{"formula": "Au2NiCo3Mn2N", "sg": "Fmm2", "xc": "DFT-PBEsol", "mean distance from Co to its nearest neighbour [Å]": 1.911}